* InTe, sheet, two layers, parallel, Te over a hollow: HSE06@PBE computed energy gap 1.50 eV
* ordered AlSb0.5As0.5 (space group Pca2_1), 2:2 superlattice: PBE mean bond length at the As site for 4-fold coordination 2.503 Å
* MoB4 (molybdenum tetraboride) (space group Immm): r2SCAN ΔE_f -0.17 eV/atom
* SeSnTe, nanosheet: PBE+D3(BJ) a-axis length 3.935 Å, average nearest-neighbor distance 2.818 Å, thickness between the outermost atoms 3.427 Å
* 2H-barium manganese trioxide (space group P6_3/mmc): LDA (remark: not the ground state) magnetic moment per atom 0.59 Bohr magnetons per atom
* AsGePZn (space group I2_12_12_1), 1:1 superlattice: mBJ m_e* 0.25 m₀
* InZr (space group Pnma): LAK N(E) within ~0.4 eV of E_F 0.634 states/eV per atom
* Co2Cu2AlGaAs2 (space group Pm), 1 + 1 superlattice: PBE N(E) within ~0.4 eV of E_F 0.449 states/eV per atom